Calculated properties

Task: estimate the r2SCAN ΔSCF on r2SCAN+rVV10 geometries result for a surface W atom (bonded to 10 W, and to F of the adsorbate; 0.1 Å above the adsorbate-free surface's top heavy atom) beside intact adsorbed HF on adsorbate-free W (110) facet (θ = 0.88 nm⁻²) (remark: its lab check passed, but had no case like this; at best metastable, as a reacted form is lower).
Answer: W 4f7/2 core-level binding energy relative to E<sub>F</sub> (calibrated against one experimental peak) 31.33 eV, W 4f7/2 CLS relative to the substrate component -0.06 eV, initial-state contribution to the W 4f7/2 core-level shift relative to the substrate peak 0.12 eV and final-state contribution to the W 4f7/2 core-level shift relative to the substrate peak -0.18 eV

Task: estimate the HSE06 ΔSCF on r2SCAN+rVV10 geometries result for a W atom (in F5W; bonded to 5 F, and to 2 O of the surface) of the adsorbed product of the step WF6 → WF5* + F* on pristine monoclinic HfO<sub>2</sub>(-111) (θ = 0.76 nm⁻²) (remark: its lab check passed, but had no case like this; its calibration, in a metal, may not carry over; the product may have lower forms; less sure, as electrons probably drifted into a level that the hole pulls down; functionals disagree widely; less sure for a transition metal in a compound).
Answer: BE(W 4f7/2) relative to E<sub>vac</sub> of the surface prior to adsorption (single-line experimental calibration) 43.01 eV